| crystal | system | functional | remark | reaction energy before product desorption, relative to the separated reactants [eV] |
|---|---|---|---|---|
| bare Ru(0001) surface | reaction Ru(dmbd)(CO)3 → Ru(dmbd)(CO)2* + CO* (Ru(dmbd)(CO)3 = tricarbonyl(2,3-dimethylbutadiene)ruthenium) at a full inhibitor layer of trimethoxy(propyl)silane (bound by Si(nPr)(OMe)3 → SiC6H15O3* + ½ H2; 1.9 per nm²), in-plane cell area 1.57 nm² | rev-vdW-DF2//r2SCAN+rVV10 | not checked against measurements; the inhibitors move aside, over an unknown barrier | -0.83 |
| bare Mo(110) surface | reaction MoO2Cl2 → MoO2Cl* + Cl* at a full inhibitor layer of 3-hexyne (bound by hexyne → C6H9* + ½ H2; 3.3 per nm²), in-plane cell area 1.54 nm² | optB88-vdW//r2SCAN+rVV10 | not checked against measurements | -2.29 |